First-principles data

1. KAs (001)/BeTe (110) stack: r2SCAN+rVV10 work of separation 0.19 J/m², shortest distance across 3.36 Å, interface dipole -1.42 eV
2. AgAlS2 (103) with an AgInS2 (103) overlayer: r2SCAN+rVV10 with dielectric-dependent hybrid r2SCAN band edges (remark: not checked against measurements) valence offset (film less substrate) 0.50 eV, conduction offset (film less substrate) -1.54 eV
3. SrS (100) with an orthorhombic BaTiO3 (010) overlayer: r2SCAN+rVV10 with HSE06 band edges valence offset (film less substrate) -1.47 eV, conduction offset (film less substrate) -1.37 eV
4. cubic TaN (100)/BaAgP (10-10) stack: r2SCAN+rVV10 (remark: this method failed a lab check: work of separation) work of separation 0.84 J/m²
5. R-3 MgPSe3(0001) on C2/c Nb2O5(100): r2SCAN+rVV10 with HSE06 band edges valence offset (film less substrate) 2.01 eV, conduction offset (film less substrate) 0.91 eV
6. 6H SiC (10-10) with a KO (110) overlayer: r2SCAN+rVV10 with HSE06 band edges valence offset (film less substrate) -1.26 eV, conduction offset (film less substrate) 0.06 eV
7. rhombohedral InSe (0001) with a PdSe (100) overlayer: r2SCAN+rVV10 with HSE06 band edges valence offset (film less substrate) 0.06 eV, conduction offset (film less substrate) -0.15 eV
8. Bi3Pt in contact with SiO2: r2SCAN with HSE06 band edges (remark: a learned potential made the glass; doubtful) hole barrier 5.266 eV